First-principles data

bare Ru(0001) surface, reaction [CH3O3S]* + Ru(EtCp)2 → EtCp* + [CH3O3S]Ru(EtCp)* (Ru(EtCp)2 = bis(ethylcyclopentadienyl)ruthenium) at a full inhibitor layer of methanesulfonic acid (bound by MeSO3H → CH3SO3* + ½ H2; 5.7 per nm²), 1.57 nm² cell, gas at 10 Pa | transition-state theory on optB88-vdW//r2SCAN+rVV10 (remark: not checked against measurements; a surface atom is drawn up, over an unknown barrier; an inhibitor lifts off the surface, over an unknown barrier; from a constrained structure, not a true saddle; includes a rearrangement of the surface; its electronic state is in doubt; with estimated vibrations) | common logarithm of the forward reaction rate coefficient (per second, from the adsorbed state) at 250 °C -53.1
OSG (SiCOH) with one methyl group per Si atom (modeled as Si₂₂C₂₂O₃₃H₆₆), reaction Si-O + NH3 → Si-NH2 + H-O of one molecule with one Si-O bond, at one 1.62 Å bond picked as typical, with the attacked Si bonded to 3 O and 1 C, and the leaving O to 2 Si at an angle of 150° to the bond | rev-vdW-DF2 on r2SCAN+rVV10 geometries (remark: not checked against measurements; the glass is a bond-switching model) | reactant complex energy with respect to the isolated molecule and the empty glass -0.13 eV
gaseous BClBr⁺, singlet, cation of: bromochloroboron | ωB97X-D3(BJ) | B partial atomic charge (Hirshfeld) 0.38 e | Cl partial atomic charge (Hirshfeld) 0.27 e | Br partial atomic charge (Hirshfeld) 0.35 e
Zr adatom on freestanding 1H-MoS₂ (monolayer) with one Mo atom substituted by Nb | HSE06+rVV10 on r2SCAN+rVV10 geometries (remark: the same calculation in r2SCAN+rVV10 missed its lab check; a lower state that displaces an atom of the sheet isn't counted) | maximum binding energy over all sites, relative to the free atom (positive = bound) 4.74 eV | ΔE at the most stable site, relative to an adatom on the defect-free sheet -1.61 eV
gas-phase reaction Sb(vinyl)Cl2 → SbCl2 + vinyl | r2SCAN-D4//PBE0-D3(BJ) (remark: not checked against measurements) | BDE_298 253.2 kJ/mol
Pca21-phase HfO₂ in which Zr fills adjacent cation planes normal to a in turn, on 75% of the cation sites, stress-free, Zr24Hf8O64 cell | r2SCAN+rVV10 | mean static dielectric constant at fixed strain 23.9 | ε_a at fixed strain (static, long axis) 20.7 | static dielectric constant along b at fixed strain 25.9 | static dielectric tensor component ε_33 at fixed strain, with 3 along the polar axis c 25.2
(100)-oriented tetragonal HfO₂ film (P42/nmc) sandwiched between short-circuited titanium-terminated TiN(111) electrodes, 8 cation planes thick, clamped to the polar phase's lattice, pseudocubic indices, fourfold axis in the plane along the polar phase's long axis, rock-salt TiN strained to fit the film, abrupt single-domain model, at the narrower of its two interfaces | r2SCAN+rVV10 (remark: not checked against measurements) | interfacial O–Ti contact density (O in the film, Ti in the electrode) 22.9 per nm² | length of the shortest contact between oxygen in the film and titanium in the electrode 2.09 Å | average O(film)–Ti(electrode) contact distance 2.17 Å | interfacial Hf–Ti contact density (Hf in the film, Ti in the electrode) 25.5 per nm² | length of the shortest contact between hafnium in the film and titanium in the electrode 2.81 Å | average Hf(film)–Ti(electrode) contact distance 3.33 Å
the reactant complex of the gas-phase abstraction Ga(C2H5)3 + H → Ga(C2H4)(C2H5)2 + H2, doublet | PW6B95-D3(BJ)//ωB97X-D3(BJ) (remark: not checked against measurements) | relative enthalpy at 298 K (vs. separated reactants) -79.5 kJ/mol
bare Mo(110) surface, reaction [C6H17N2Si]* + MoCp2H2 → H* + [C6H17N2Si]MoH(C5H5)2* (MoCp2H2 = bis(cyclopentadienyl)dihydridomolybdenum) at a full inhibitor layer of bis(dimethylamino)dimethylsilane (bound by SiMe2(NMe2)2 → SiC6H17N2* + ½ H2; 2.0 per nm²), 1.54 nm² cell, gas at 10 Pa | transition-state theory on optB88-vdW//r2SCAN+rVV10 (remark: not checked against measurements; a structure isn't fully relaxed; from a constrained structure, not a true saddle; other bonds change too; the final products' energy is unknown; with estimated vibrations) | log10 of the site-normalized net reaction rate in s⁻¹ at 150 °C, with competing channels neglected -26.4 | log10 of the site-normalized net reaction rate in s⁻¹ at 250 °C, with competing channels neglected -21.6 | log10 of the site-normalized net reaction rate in s⁻¹ at 350 °C, with competing channels neglected -18.3
gas-phase reaction AlH2F → AlH + HF | ωB97M-V//PBE0-D3(BJ) (remark: not checked against measurements) | enthalpy of activation at 298 K (one step) 327.0 kJ/mol | Gibbs activation energy of the one-step reaction at 298 K and 1 bar 324 kJ/mol | Gibbs activation energy of the one-step reaction at 500 K and 1 bar 322 kJ/mol | Gibbs activation energy of the one-step reaction at 700 K and 1 bar 320 kJ/mol
gas-phase reaction InCl3 + HF → InFCl2 + HCl | transition-state theory on PBE0-D3(BJ)//ωB97M-V (remark: not checked against measurements; the saddle lies below the separated products; the barrier from the reactants' complex may be much higher) | log10(k_obs/s⁻¹) under pseudo-first-order conditions, 100 Pa co-reactant, 200 °C 1.1 | log10(k_obs/s⁻¹) under pseudo-first-order conditions, 100 Pa co-reactant, 300 °C 2.2 | log10(k_obs/s⁻¹) under pseudo-first-order conditions, 100 Pa co-reactant, 400 °C 2.6
rutile TiO2 with 4 interstitial H and 1 Ti vacancy in 16 formula units, lowest arrangement found, stress-free, space group Cm, the ideal rutile cell's axes a ≤ b | DFT (PBEsol) (remark: not checked against measurements; functionals disagree on whether it's polar; undoped rutile TiO2 comes out much too soft; includes local shifts around the defects) | mean polar off-centring of titanium along the a axis 0.001 Å | average polar shift of Ti in the b direction 0.001 Å | average Ti polar off-centering along c 0.009 Å